r2SCAN run on PdTl2F5 in P4/mmm, neutral F vacancy (1-fold site), 32-atom cell finished: density of states within about 0.4 eV of the Fermi level = 0.165 states/eV per atom
PET-OMAD-S (machine-learned potential) run on MgPd6Zn5 in Cmmm, no. 65, (010) surface, 6.1 Å film finished: surface energy = 1.45 J/m²